Computed values

Crystal  Space group  Case  Theory  Remark  Result  measured
TiMnSn2O8  Immm, No. 71  -  PBEsol+DMFT  -  calculated electronic band gap 2.00 eV  -
Nb  Fddd  at 9 GPa  PBEsol  -  a 2.693 Å; lattice parameter b 5.264 Å; unit cell dimension c 9.610 Å; theoretical density 9.059 g/cm³; mean nearest-neighbour (NN) spacing 2.693 Å; min. Nb–1NN distance 2.693 Å  Nb (Im-3m) at ambient pressure: density = 8.57 g/cm³ (at STP)
cesium sodium iron chloride double perovskite  Fm-3m, No. 225  +2.25% shear strain between [001] and [110]  PBEsol+U  -  net magnetic moment μ 0.50 μ_B/atom  -
Ga3Al2BAs6  P3m1, No. 156  +0.8% biaxial strain in the (0001) plane  HSE06  without LO-TO splitting  ω_max(Γ) 653 cm^-1  -
Mg4YSc3Ir2  Amm2  -2.25% biaxial strain in the (010) plane, other dimensions held  r2SCAN  -  mean nearest-neighbour (NN) spacing 2.878 Å; min. Sc–1NN distance 2.703 Å; d_max from Sc to its first coordination shell 2.811 Å  -
CaHfO3  R3c  -  LDA  -  volume 12.5 Å^3/atom  -
Li2MgCdSb2  P-4m2, No. 115  -  PET-MAD-S 1.6+D3(BJ) (machine-learned potential)  -  elastic constant C44 33.72 GPa; Voigt-Reuss-Hill Poisson ratio ν_VRH 0.221; speed of sound (longitudinal, polycrystalline) 4.177 km/s; polycrystalline transverse sound velocity 2.501 km/s; Debye temperature ΘD from the average sound velocity 285.9 K  -
InGa2Al2As5  I-4m2, No. 119  -  PET-MAD-S 1.6 (machine-learned potential)  without LO-TO splitting  ω_max(Γ) 382 cm^-1  -
ZrV2CN2  Imm2, No. 44  -  r2SCAN  -  volume 10.1 Å^3/atom  -
PbGe7  R3, No. 146  -  PBEsol  without LO-TO splitting  ω_max(Γ) 249 cm^-1  -
LiPbSb  F-43m, No. 216  -  HSE06  -  lowest ω_opt(Γ) (< 0 if imaginary) 102.8 cm^-1  -
TaMnIrAl  F-43m, No. 216  +1.5% uniaxial strain along [111]  BLYP  -  strain energy per atom 2.725 meV/atom; σ_uniaxial (tensile > 0) 3.784 GPa  -